Q: What does DFT-r2SCAN give for MoMn₃B₄ (Pm)?
A: The formation enthalpy is -0.46 eV/atom.

Task: estimate the B3LYP result for YAl₂₆P₂₇ (F4̄3m).
Answer: computed Eg 2.98 eV

Task: estimate the DFT-r2SCAN result for NaCuHf₂Se₅ (Cmcm).
Answer: calculated density 6.53 g/cm3, formation energy with respect to competing phases -4 meV/atom and crystal binding energy relative to isolated atoms 4.71 eV/atom

Task: estimate the DFT-HSE06 result for Sn₅W₈O₂₂ (P6₃/m).
Answer: computed minimum direct band gap 2.46 eV, calculated density 8.26 g/cm3 and formation energy with respect to competing phases -12 meV/atom

Task: estimate the DFT-r2SCAN result for ScHf₃Si₄ (Pmm2).
Answer: shear modulus 93 GPa and elastic modulus 231 GPa

Q: What does r2SCAN+rVV10 give for Cu₅Au₄Al (P1̄)?
A: The crystal elongation from the Wulff construction is 1.03, the equilibrium crystal shape (ECS) flatness is 1.01, the fractional area of the dominant set of symmetry-equivalent faces on the Wulff polyhedron is 17 %, the weighted surface energy of the Wulff shape is 1.51 J/m^2, the formation energy at a particle size of 5 nm is 0.050 eV/atom and the sphericity of the equilibrium crystal shape is 0.94.

Q: What does DFT-r2SCAN give for Zn₂TaN₃ (Cmc2₁)?
A: The cell volume per atom is 12.6 Å³ per atom.

Task: estimate the r2SCAN+U result for Sc₄V₂O₉ (P3̄c1).
Answer: calculated density 4.21 g/cm3 and formation energy with respect to competing phases 48 meV/atom